Simulation summary

Compound	Case	Functional	Remark	Result
hydroxylated m-HfO2(001) at a bridging OH coverage of 7.6 nm⁻²	C atom (in CHO2; bonded to H and 2 O) of reacted HCOOH (split into CHO2 (on Hf) and H (on O)), surface coverage 0.95 nm⁻²	r2SCAN on r2SCAN+rVV10 geometries	other products may be lower; less sure, as electrons probably drifted into a level that the hole pulls down	atoms-in-molecules (AIM) charge on C with the core vacancy present and its charge counted 0.53 e; Bader electrons gained by the adsorbate upon core-hole creation (overestimates the charge transfer) 0.23
amorphous SiO2 with 4.1 OH per nm²	C atom (in C6H16N2Zr; bonded to 2 H, N and C; one of 2 alike) of the adsorbed product of the step O-H* + O-Zr(NEtMe)3* → (O)2Zr(NEtMe)2* + HNEtMe (earlier: Zr(NEtMe)4 binds at O-H and loses NEtMe as HNEtMe), coverage 0.69 per nm²	r2SCAN on r2SCAN+rVV10 geometries	one small patch, and a learned potential made the glass; the surface is metastable, as it has a lower form; the product may have lower forms	atoms-in-molecules (AIM) charge on C in the ground state 0.39 e; atoms-in-molecules (AIM) charge on C with the core vacancy present and its charge counted -0.74 e; Bader electrons gained by the adsorbate upon core-hole creation (overestimates the charge transfer) 0.09; range of initial-state C 1s core-level shifts among like atoms (max − min) 0.28 eV